| Compound | Space group | Case | Method | Remark | Result |
|---|---|---|---|---|---|
| iron monosilicide (FeSi) | Pm-3m | - | linear response in r2SCAN | - | electron-phonon coupling parameter λel-ph 0.06 |
| MgNiO2 | P4/mmm | temperature: 300, grain: 20 | r2SCAN+U | without scattering by spins | largest principal value of the r2SCAN+U BTE lattice thermal conductivity tensor at 300 K 46.79 W/mK; κl,avg (300 K, isotopically pure, BTE, r²SCAN+U) 48.06 W/mK; r2SCAN+U phonon thermal conductivity in the a direction at 300 K from Boltzmann transport theory 46.79 W/mK; b-axis κL at 300 K from the phonon BTE with r2SCAN+U 46.79 W/mK; κL along c at 300 K (r2SCAN+U, phonon BTE) 42.73 W/mK |
| Li3Rh2 | P63/mmc | - | DFT-r2SCAN | the magnetic order is undecided | maximum local moment m_max 0.29 μ_B; μ_0M_s 0.00 T; spin polarization ratio at the Fermi energy (absolute value) 0.00 %; energy of the lowest non-ferromagnetic order relative to the ferromagnetic state -2 meV per magnetic atom |
| r-BN | R3m | (11-20) surface | DFT-r2SCAN | - | E_surf 3.76 J/m² |
| ScHf2ZrN4 | P4/mmm | spin-orbit: if heavy | the Boltzmann equation for a metal (r2SCAN, scaled by Ziman's formula, with PBEsol's spin-orbit correction) | - | phonon-limited resistivity at 77 K from the Ziman formula (r2SCAN, including any spin-orbit correction) 1.61 uOhm cm |
| BiSbO3 | P41 | - | DFT-r2SCAN | with spin-orbit coupling | ΔE vs. competing phases 65 meV/atom |
| BeAl2Se4 | P-42m | - | ensemble Monte Carlo (on r2SCAN's valleys corrected by HSE06) | - | electron drift velocity reduction from E_peak to 2E_peak 14 %; maximum of the electron velocity–field curve 1.19 10⁷ cm/s; applied field needed to bring electrons to 90% of their highest drift velocity 170 kV/cm; electron drift mobility in the field direction from Monte Carlo simulation 150 cm²/(V s); average electron energy at 100 kV/cm 0.066 eV; mean electron velocity over the first 50 nm of travel (E = 100 kV/cm) 0.82 10⁷ cm/s |
| (210)-oriented ordered Cd0.5Zn0.5As0.5P0.5 surface | P212121 | - | DFT-r2SCAN | - | E_surf 0.65 J/m² |
| ZnCoS2 | P-4m2 | - | DFT-r2SCAN | without scattering by spins | κph,a (300 K, r2SCAN BTE) 36.47 W/mK; r2SCAN lattice thermal conductivity κL in the b direction at 300 K from the phonon Boltzmann equation 36.47 W/mK; lattice thermal conductivity κL in the c direction at 300 K from the phonon BTE with the r2SCAN functional 31.42 W/mK; average lattice thermal conductivity κL at 300 K without isotope scattering (Boltzmann transport equation, r2SCAN) 37.41 W/mK; largest principal value of the r2SCAN BTE lattice thermal conductivity tensor at 300 K 36.47 W/mK |
| Zn2ScAlO5 | P63/mmc | - | at 0 K, the Pockels tensor | - | max. clamped EO coefficient rij 0.00 pm/V; largest clamped electro-optic figure of merit n³r/ε with ε along the field 0.00 pm/V; constant-strain EO figure of merit n³r in the most favorable direction 0.0 pm/V |
| SrCu4O8 | P4/m | temperature: 300 | Boltzmann equation in PET-MAD, on a structure that the potential relaxed and DFT didn't | - | relative coherence contribution to the lattice thermal conductivity at 300 K (BTE, machine-learned potential) 6.90 %; 4ph share of the total scattering rate of heat-carrying phonons at 300 K (phonon BTE with an ML potential) 22.2 %; phonon mean free path at 50% cumulative lattice thermal conductivity at 300 K (BTE, machine-learning potential) 5.8 nm; lattice thermal conductivity κa at 300 K (Boltzmann transport, ML potential) 0.61 W/mK; lattice thermal conductivity along the b axis at 300 K from the Boltzmann transport equation with a machine-learning potential 0.61 W/mK; c-axis lattice thermal conductivity at 300 K from the Boltzmann transport equation with a machine-learned potential 12.09 W/mK |
| lead aluminate (PbAl2O4) | P21 | - | an optimally tuned hybrid (PBE-based) | - | tuned fraction of short-range exact exchange 33.5 %; Wannier function spread (tuning orbital) 1.04 Å² |